Calculated properties

r²SCAN+rVV10 run on orthorhombic intermetallic La2Sn5 (Cmmm) finished: magnetization M = 0.0 μ_B/atom
r²SCAN+rVV10 run on orthorhombic intermetallic Ca5Al2Bi6 (Pbam) finished: resistivity–mean free path product = 74.4 10⁻¹⁶ Ω m², (ρλ)_min (best transport axis) = 54.9 10⁻¹⁶ Ω m², resistivity scaling figure of merit ρ0 × λ (worst axis) = 211.4 10⁻¹⁶ Ω m², degree of current spin polarization (negative when minority-spin dominated) = 0.00 %